Simulation summary

| formula | theory | remark | result |
|---|---|---|---|
| amorphous In56Mg24Si20 oxide | r2SCAN+rVV10 | a learned potential made the glass; this method failed its lab check; its conductivities tend to be low | κAF at 600 K 0.841 W/m·K |
| amorphous Al32P23Si23B22 oxide | r2SCAN+rVV10 | a learned potential made the glass | optical dielectric constant 2.25; ε(0) 4.65 |